DFT results

TaSe (space group R-3m), start: r²SCAN by G0W0's levels and their symmetry (from r²SCAN, with HSE06's spin-orbit coupling) -> energy margin of the class assignment at the G0W0 level 0.02 eV
TaS (space group R-3m) by G₀W₀@HSE06 with spin-orbit coupling -> energy margin of the class assignment at the G0W0 level 0.19 eV
BeAlH5 (space group P21) by HSE06 -> calculated E_gap 4.78 eV
C40 MoSi2 by HSE06 -> calculated E_gap 0.54 eV